Task: estimate the DFT-r2SCAN result for Hf3Zr3TiN8 (space group R-3m, #166).
Answer: atomic volume 12.1 A^3/atom

Task: estimate the DFT-r2SCAN result for CoRh2Se6 (space group C2/m, #12).
Answer: atomic volume 18.6 A^3/atom

Q: What does DFT-r2SCAN give for AgAuS4 (space group P2/c, #13)?
A: The atomic volume is 20.9 A^3/atom.

Q: What does DFT-r2SCAN give for RhPdGaAl (space group P4mm)?
A: The atomic volume is 13.9 A^3/atom.

Q: What does r²SCAN+rVV10 give for C12H26N8O10Pt (space group P-1)?
A: The atomic volume is 8.8 A^3/atom.

Task: estimate the DFT-r2SCAN result for CrFeB2 (space group Amm2, #38).
Answer: atomic volume 8.2 A^3/atom

Q: What does DFT-r2SCAN give for NiAuZn (space group I4mm, #107)?
A: The atomic volume is 13.7 A^3/atom.

Task: estimate the DFT-r2SCAN result for Sc6Ni2As (space group Immm, #71).
Answer: atomic volume 19.6 A^3/atom

Q: What does DFT-r2SCAN give for La3Pd3Al (space group Cmcm, #63)?
A: The atomic volume is 24.1 A^3/atom.

Q: What does r²SCAN+rVV10 give for Tl2SiTe3 (space group P-1, #2)?
A: The atomic volume is 33.9 A^3/atom.

Task: estimate the r²SCAN+rVV10 result for RbKYb2P2 (space group P4mm, #99).
Answer: atomic volume 30.9 A^3/atom

Task: estimate the DFT-r2SCAN result for V3NiAl2C (space group Fd-3m, #227).
Answer: atomic volume 11.9 A^3/atom

Task: estimate the DFT-r2SCAN result for Y2Co (space group C2/m).
Answer: atomic volume 25.0 A^3/atom

Q: What does DFT-r2SCAN give for Ho5Pt4 (space group Pnma, #62)?
A: The atomic volume is 22.4 A^3/atom.

Q: What does r²SCAN+U give for LiV2O2F3 (space group Cc, #9)?
A: The atomic volume is 10.8 A^3/atom.

Q: What does DFT-r2SCAN give for NaFe4Sb12 skutterudite?
A: The atomic volume is 23.1 A^3/atom.